Compound, System, Method, Result
"Cl + GeH₄ → HCl + GeH₃ (abstraction, gas phase)", -, ωB97X-D3(BJ), new Cl–H bond length in the second product 1.28 Å; Mayer bond order between the newly bonded Cl and H atoms in the second product 0.99; Hirshfeld charge on Cl in the second product -0.13 e
the reactant complex of the gas-phase oxidative addition Ir(EtCp) + HCl → IrH(EtCp)Cl, triplet, ωB97X-D3(BJ), Cl-H internuclear distance for the bond broken in going from reactants to products 1.29 Å; Cl–H Mayer BO (bond cleaved in the reaction) 0.94; Ir–Cl distance (bond formed in the reaction) 2.36 Å; bond order (Mayer) of the Ir–Cl bond formed on going from reactants to products 0.50; Ir–H distance (bond formed in the reaction) 3.00 Å; bond order (Mayer) of the Ir–H bond formed on going from reactants to products 0.00